DFT results

formula & space group & method & extinction coefficient κ of the film at a wavelength of 365 nm & refractive index n of the film at 365 nm \\
\hline
CPrSi$_2$W$_2$ & P4/mmm, no. 123 & r2SCAN, with independent particles & 2.65 & 3.20 \\
CdMg$_2$Sb$_6$Sr$_3$Zn$_3$ & Pnma, no. 62 & r2SCAN with the gap of HSE06, with independent particles & 2.81 & 3.46 \\
ordered Hf$_{0.5}$Ti$_{0.5}$NiGe & P-4m2, no. 115 & r2SCAN with the gap of HSE06, with independent particles & 2.72 & 3.65 \\
silver copper oxide Ag$_2$CuO$_4$ & P-1, no. 2 & r2SCAN+U, with independent particles & 2.14 & 1.67 \\
intermetallic BaMgSn & P4/nmm, no. 129 & r2SCAN, with independent particles & 3.16 & 2.61 \\
Ca4Nd2Sn2CO & P4/mmm & r2SCAN, with independent particles & 2.41 & 2.83 \\
titanium tantalum oxide TiTa$_2$O$_3$ & P4/mmm, no. 123 & r2SCAN+U, with independent particles & 2.00 & 2.02 \\
zirconium carbide Zr$_2$C & P4$_2$/mnm, no. 136 & r2SCAN, with independent particles & 1.76 & 2.85 \\
ordered Hf$_{0.25}$Ti$_{0.75}$P & P3m1, no. 156 & r2SCAN, with independent particles & 2.29 & 2.78 \\
Co2Be9Si & P-4m2 & r2SCAN with the gap of HSE06, with independent particles & 2.91 & 3.98 \\
W3Mn & Fm-3m & r2SCAN, with independent particles & 2.98 & 3.20 \\
manganese chromium oxide Mn$_2$CrO$_6$ & P4$_2$/mnm, no. 136 & r2SCAN+U with the gap of HSE06, with independent particles & 0.92 & 3.04 \\